Calculated properties

| formula | symmetry | functional | remark | ΔE_mix vs. Cm ICl and Cm BrCl [meV per atom] |
|---|---|---|---|---|
| IBrCl2 | Cm | DFT (LDA) | doubtful: the cell and its end members may not have kept one structure | -8.610 |